formula & space group & case & theory & remark & result & measured \\
\hline
alpha-Al2O3 & R-3c & Ca on Al's site next to Si on Al's site, charge -1, spin 1/2, about C1 symmetry, nucleus: Al with 6 O at 1.83 to 2.02 Å, 3.43 Å from the atom with the most spin & DD-PBE0 on HSE06 geometries & this charge is never the stable one; the isotropic part lacks core polarization & ²⁷Al Fermi contact coupling A_iso 26.0 MHz; ²⁷Al dipolar hyperfine coupling b (A∥ = a_iso + 2b) 1.50 MHz & - \\
cristobalite-like germanium diselenide & I4̄2d & Pd dopant on a Ge site (PdGe) & r2SCAN+rVV10 with HSE06 band edges & a charge may not be stable & lowest charge state that is stable -3 e & - \\
an adlayer of SiF on Rh(100) & - & 1.16 nm² cell & r2SCAN+rVV10//rev-vdW-DF2 & - & average formation energy ΔE_form per adsorbed species at 0.9 adsorbates/nm², with gaseous HF, SiH₄ and H₂ as references -4.13 eV; average formation energy ΔE_form per adsorbed species at 5.2 adsorbates/nm², with gaseous HF, SiH₄ and H₂ as references -4.22 eV; average formation energy ΔE_form per adsorbed species at 7.7 adsorbates/nm², with gaseous HF, SiH₄ and H₂ as references -4.17 eV; average formation energy ΔE_form per adsorbed species at 10.3 adsorbates/nm², with gaseous HF, SiH₄ and H₂ as references -3.95 eV; average formation energy ΔE_form per adsorbed species at 11.2 adsorbates/nm², with gaseous HF, SiH₄ and H₂ as references -3.82 eV; average formation energy ΔE_form per adsorbed species at 12.0 adsorbates/nm², with gaseous HF, SiH₄ and H₂ as references -3.68 eV & - \\
amorphous multicomponent oxide with In, Ga and Zn cations in a mole ratio of 4:1:1 & - & O atom (bonded to 3 In and 1 Zn; 2.61 Å from the defect) at an O vacancy with one H 3.6 Å away (charge -1; as H on metal; the missing O was bonded to 2 In, 1 Ga and 1 Zn; the metals nearest to the vacant site are Zn at 1.8 Å, In at 1.8 Å, Zn at 2.5 Å, In at 2.7 Å and In at 3.5 Å) & HSE06 on r2SCAN geometries & such values missed their lab check; a learned potential made the glass; it may ionize in a larger cell; metals trap two of the electrons, and in HSE06 such forms are almost never as stable as charge +1 & nuclear quadrupole coupling constant C_Q of ¹⁷O 2.55 MHz & - \\
alpha-quartz germanium oxide & P3₁21 & Al-H pair (Al_Ge–Hᵢ), charge +1, spin 1/2, about C1 symmetry, nucleus: Ge with 4 O at 1.73 to 1.74 Å, 3.56 Å from the atom with the most spin & PBEsol on HSE06 geometries & HSE06, which gave the structure, may spread the hole too far; the isotropic part lacks core polarization & isotropic component of the germanium-73 hyperfine tensor 2.60 MHz; ⁷³Ge anisotropic hf coupling A_aniso (A∥ = A_iso + 2A_aniso) -0.06 MHz & - \\
aqueous conversion of [Pb(C4H5O6)(H2O)4]⁺ (roughly square pyramidal, singlet, ligand bound by 1 carboxyl O, protonated at alcohol O ×2 and carboxyl O) to [Pb(C4H5O6)(H2O)2]⁺ (pyramidal, with the ion at the apex, singlet, ligand bound by 1 alcohol OH and 1 carboxyl O, protonated at alcohol O, carboxyl O and coordinated alcohol O) & - & balanced by liquid water; ligand, in any protonation state: L-tartrate & PBE0-D3(BJ)/SMD//B3LYP-D4 with no outer waters & not checked against measurements & standard Gibbs energy change at 25 °C -5.0 kJ/mol & - \\
Al₀.₂₅Ga₀.₇₅N capped with Si₃N₄ on its polar surfaces & - & added Se atom (bonded to 2 Si at 2.29 to 2.30 Å and 1 Al at 2.38 Å; 1.4 Å into the amorphous Si3N4 from the interface at the metal face (0001) of Al0.25Ga0.75N) at an N dangling bond (backed by two Si and one Al) with Se in place of the N (charge +2; 1.4 Å into the amorphous Si3N4 from the interface at the metal face (0001) of Al0.25Ga0.75N) in a stack & PBEsol ΔSCF on HSE06 geometries & atoms' shifts narrowly missed their lab check; one small model of the interface; includes a wider rearrangement of the stack; its carriers may lie in a trap of the stack's own; a bond of the stack has broken & Se 3d binding energy relative to gas-phase H₂Se (solid referenced to the Al₀.₂₅Ga₀.₇₅N valence band maximum, gas to the vacuum level) -8.49 eV & - \\
clean silver (111) surface & - & ordered monolayer of the amine C8H19N (R-NH2 → RNH2*, R = octyl) & r2SCAN+rVV10 on rev-vdW-DF2 geometries & this kind of calculation missed its lab check; at one density or more, not every molecule is bonded to the surface & grafting density giving the lowest per-molecule energy (of 3.97, 4.63 and 5.56) 5.56 molecules/nm² & - \\
pristine Mo(110) & - & band of the C-O stretch of O bonded to C and two Mo (the highest in wavenumber of 3 such; one mode per cell) at the reacting site after the step Ru(dmbd)(CO)3 → Ru(dmbd)(CO)2* + CO* (dmbd = 2,3-dimethylbutadiene), 1.1 nm² cell & rev-vdW-DF2 & the product may have lower forms & average length of the stretching bonds 1.285 Å & - \\
amorphous Ga-Zn oxide (Ga:Zn = 1:1) & - & O atom (neighbours Ga at 1.83 Å (which has 4 O), Ga at 1.84 Å (4 O), Zn at 1.97 Å (3 O); 3.55 Å from the defect) at an O vacancy with one H 2.8 Å away (charge -1; as H on metal; the missing O was bonded to 2 Ga and 1 Zn; the metals nearest to the vacant site are Ga at 1.5 Å, Zn at 1.9 Å, Ga at 2.1 Å, Zn at 3.3 Å and Ga at 3.4 Å) & r²SCAN & such values missed their lab check; a learned potential made the glass; metals trap two of the electrons & nuclear quadrupole coupling constant C_Q of ¹⁷O 4.89 MHz; asymmetry parameter η of the electric field gradient tensor 0.64 & - \\
zinc-blende indium(III) phosphide & F4̄3m & Be-S pair (BeIn–SP), in its lowest form at each charge & r²SCAN & - & lowest principal value of the force dipole tensor at defect charge q = 0 (positive when it dilates the crystal) -10.4 eV; P2 (q = 0), elastic dipole tensor eigenvalue with P1 ≤ P2 ≤ P3 (positive for expansion) -10.4 eV; largest eigenvalue of the defect force-dipole tensor at charge 0 (positive when the defect expands the lattice) -9.5 eV & - \\
reaction Hf(CH3)2Cp2* + H* → Hf(CH3)Cp2* + CH4* on Hf/N-terminated HfN(100) & - & - & harmonic transition-state theory on RPBE//rev-vdW-DF2 & an adsorbed state has a lower form, perhaps behind a barrier; further bonds break past the saddle & log10 of the forward rate constant in site⁻¹ s⁻¹ at 200 °C and unit coverages -9.4; log10 of the forward rate constant in site⁻¹ s⁻¹ at 300 °C and unit coverages -5.7; log10 of the forward rate constant in site⁻¹ s⁻¹ at 400 °C and unit coverages -3.0 & - \\
amorphous In-Ga-Zn oxide (In:Ga:Zn = 2:3:1) & - & O atom (bonded to 2 In and 1 Ga; 3.17 Å from the defect) at an O vacancy (charge 0; the missing O was bonded to 1 In, 2 Ga and 1 Zn; nearest metals In at 1.6 Å, Ga at 1.7 Å, Ga at 2.3 Å, Zn at 2.8 Å and Ga at 3.4 Å) & LAK on r2SCAN geometries & such values missed their lab check; a learned potential made the glass; the sign means little, as η is near 1 & nuclear quadrupole coupling constant C_Q of ¹⁷O -1.72 MHz & - \\
O vacancy near the interface of SiO₂ on polar 4H-SiC surfaces & - & 2.6 Å into the amorphous SiO2 from interface 2, the C face, (000-1), of 4H-SiC against SiO2, total charge 0, reaction: Si-Si + H2O → Si-OH + H-Si & HSE & one path at one site in one model; an end point may not be fully relaxed; the top is that of the reactants' approach, before the bond breaks; the bond breaks after this top; not checked against measurements & relative energy of the transition state (zero: separated neutral site and H₂O gas molecule) 0.87 eV & - \\
Pt & Fm-3m & (701) surface, unreconstructed, vicinal to (100) & LDA on rescaled PBEsol geometries & not checked against measurements & surface energy σ 2.47 J/m^2 & Pt (Fm-3m): mean surface energy 2.28 J/m² (at the melting point) \\
clean GaN(10-10), with one Si atom in the nearest like top site that isn't bonded to the site & - & reaction Ga(CH3)3(g) → Ga(CH3)2* + CH3* (dissociative adsorption; Ga(CH3)2 goes to the N atom and CH3 to the Ga atom) at two bonded surface atoms (bare Ga and bare N), 1.32 nm² cell & r2SCAN+rVV10 & - & new Ga-N bond length in the product 1.91 Å; new C-Ga bond length in the product 1.97 Å & - \\
α-cristobalite SiO₂ (101) with silanol number αOH = 4.9 nm⁻² (single silanols) & - & C atom (in C2H9N2Si; bonded to 3 H and N; one of 2 alike) of the adsorbed product of the step O-SiH(NMe2)2* + NH3 → O-SiH(NH2)(NMe2)* + HNMe2 (earlier: SiH(NMe2)3 binds at O-H and loses NMe2 as HNMe2), coverage 0.61 per nm² & r2SCAN on r2SCAN+rVV10 geometries & the product may have lower forms & ground-state partial charge on C from Bader analysis 0.31 e; q_Bader(C) with the core hole (hole charge included) -0.76 e; increase in the adsorbate's Bader electron population with the core hole (an overestimate of the charge transfer) 0.09; initial-state C 1s CLS range over like atoms (max − min) 0.25 eV & - \\
iridium monosilicide (IrSi) & Pnma & MnP-type structure, axes b < a < c, in tension along [001], other stresses relaxed & r²SCAN & this method missed its lab check & ideal strength in tension (first peak of the true stress vs. strain curve) 26.8 GPa; σ_ideal/E 0.133 & - \\
amorphous multicomponent oxide with In, Ga and Zn cations in a mole ratio of 2:1:2 & - & metal atom (of those within 4 Å) whose 1s level changes most at interstitial H (charge +1) & LAK ΔSCF on r2SCAN geometries & not checked against measurements; a learned potential made the glass; some sites aren't minima in HSE06; some sites include a lasting rearrangement of the glass & 1σ of the Zn 2p CLS (N = 14 sites with Zn as that atom) 0.38 eV & - \\
first transition structure in the reaction where the HF₂⁻ anion cleaves the Si–N bond of Si(NH₂)₂(OH)–NHSiH₃ (a molecular model of silicon nitride) in water & - & 4 further explicit waters, etchant at 1 mol/L, associative path; at this point: Si-F forms & B3LYP-D4/C-PCM & - & interatomic distance r(Si-N) for the bond to the departing group 1.704 Å; imag. freq. (abs. value) 143 1/cm; interatomic distance r(Si-F) for the developing bond 2.375 Å; entering group–reaction centre–leaving group angle 79 ° & - \\
the gas-phase ion-pair formation e⁻ + GeH3(hmds) → GeH2(hmds)⁺ + H⁻ + e⁻ & - & hmds: bis(trimethylsilyl)amido & PBE0-D3(BJ)//ωB97X-D3(BJ) & not checked against measurements & reaction threshold energy from thermochemistry at 0 K 8.98 eV & - \\
tantalum phosphide (TaP) & I4₁md & freestanding 1.83 nm (100) film, 11 atomic layers & r²SCAN & this method missed its lab check on elements' work functions; magnetic here, unlike the bulk, perhaps spuriously & work function Φ 4.79 eV & - \\
NbN & P-6m2 & dissolved Na, rich limits set by the pure elements or spontaneous vacancies, ignoring other compounds & RPBE on r2SCAN geometries & the same calculation in r2SCAN missed its lab check; a structure wasn't relaxed in its final electronic state; this route is in doubt & Q (V_Nb mechanism, equilibrium, Nb-rich, from the most stable site) 5.04 eV; equilibrium activation energy Q for diffusion via Nb vacancies in the N-rich limit, measured from its lowest-energy site 3.13 eV & - \\
wurtzite aluminum nitride & - & S-vacancy pair (SN–VAl), net spin 1 μB at charge -1 and 0 μB at charge -2 & r²SCAN & such values missed their lab check & FWHM at 0 K of the luminescence from electron capture by a centre of charge -1 0.55 eV; FWHM at 0 K of the luminescence from hole capture by a centre of charge -2 0.41 eV & - \\